zinc-blende ZnS, Sb_Zn by HSE06 -> distance between Sb and its nearest neighbor S in the +3 charge state 2.37 Å, displacement of Sb from the lattice site in charge state +3 0.00 Å, distance between Sb and its nearest neighbor S in the +2 charge state 2.47 Å, displacement of Sb from the lattice site in charge state +2 0.03 Å, distance between Sb and its nearest neighbor S in the +1 charge state 2.53 Å, displacement of Sb from the lattice site in charge state +1 0.33 Å